compound & case & method & remark & summed Bader partial charge of the atoms supplied by the gas (after reaction, before product desorption) [e] \\
\hline
ZrO$_2$(001) (monoclinic, clean surface) & etch step *ZrCl + HCl(g) → *ZrCl-Cl + H (on 1 O), where Cl is shared with Zr (HCl splitting its H-Cl bond; once the site has reacted with 1 HCl), 1.07 nm² cell & r²SCAN+rVV10 & the surface is metastable, as it has a lower form; charges from the smooth valence density & -0.02 \\